First-principles data

Co2PdSn4 (R-3m) by HSE06 -> lowest q = 0 optical phonon frequency ν$_{opt}$ (minus sign if imaginary) 92.34 cm-1
Y3ZnAlIn (I4/mmm) by r2SCAN+SOC -> formation energy per atom -0.50 eV per atom
RhNb (P4/mmm, tetragonal), +1.6% isotropic strain within the (100) plane by LDA -> theoretical E$_{g}$ 0.00 eV [experimental value: unstrained RhNb (L1_0, P4/mmm): band gap 0 eV (a metal, no gap)]
PdAuTiMg (F$\bar{4}$3m, cubic) by PET-MAD-S 1.6 (machine-learned potential) -> V/N 16.4 Å³/atom
La4CuIn3 (Pmm2), +1% uniaxial strain along [010], other dimensions held by PBEsol (remark: without LO-TO splitting) -> highest Γ-point phonon frequency 168 cm-1
AuNi2Zn (I-4m2) by PBEsol -> compression modulus 186 GPa
ScAsSSe$_{3}$ (P1, triclinic) by PBEsol -> formation energy per atom -0.58 eV per atom
CoRhBaP$_{2}$ (I$\bar{4}$m2, tetragonal), in the BaRhCoAs$_{2}$ lattice by WC -> magnetic moment per atom 0.15 μB/atom